DFT results

When the (11-20) surface of CsRhSe2 in P-3m1 (7.7 Å film) is calculated with SevenNet-0 (machine-learned potential), the surface energy σ is 0.15 J/m2.